Calculated properties

[r²SCAN+D4] monoclinic SbBr₂ (C2/m): net magnetization = 0.0 μB per atom
[r2SCAN meta-GGA] LiLaO2 (P21/c): volumetric mass density = 5.64 g/cm³, ΔE vs. competing phases = 10 meV/atom, cohesive energy per atom = 5.83 eV/atom
[r²SCAN+rVV10] monoclinic K₄AgPbBi₂ (Pm): net magnetization = 0.0 μB per atom
[r2SCAN meta-GGA] PaCoC2 (Amm2): volume = 12 A^3/atom
[HSE06 hybrid DFT] trigonal CuZnTeI (P3m1): calculated minimum vertical gap between the valence and conduction bands = 2.12 eV, volumetric mass density = 5.51 g/cm³, ΔE vs. competing phases = 19 meV/atom
[a calculation of effective masses (r²SCAN on HSE06's structure, without spin-orbit coupling)] rhombohedral Na₂Sn₂O₃ (R32): direction-averaged hole mass = 0.36 m_e, DOS effective mass of electrons m_de = 4.95 m_e, electron effective mass in the lightest direction = 1.08 m_e, maximum directional electron effective mass = 2.84 m_e, vertical energy gap from the conduction band edge to the next band up = 0.59 eV, hole density-of-states effective mass = 0.45 m_e
[DFT-LDA] tetragonal NaAlSnS₄ (I-4): volume = 24 A^3/atom
[r2SCAN meta-GGA] ScTa3O6 (P6322): total (electronic + ionic) dielectric constant = 15
[r2SCAN meta-GGA] trigonal ThCu₂Bi₂ (P-3m1): E_f = -0.2 eV/atom
[the Bethe-Salpeter equation (on r²SCAN's bands)] trigonal Cu₃GaBr₂Cl₄ (P31m): S_1 exciton binding energy (BSE) = 0.432 eV, energy of the first bright exciton relative to the lowest singlet exciton = 0.000 meV, total oscillator strength density of the lowest-lying bright exciton = 0.18 per nm³, E(S_1) − E(T_1) = 45.0 meV
[r2SCAN meta-GGA] cubic NaSrHg₂ (Fm-3m): calculated bandgap = 0.0 eV
[r²SCAN+rVV10] rhombohedral PtSnF₆ (R-3): E_f = -1.9 eV/atom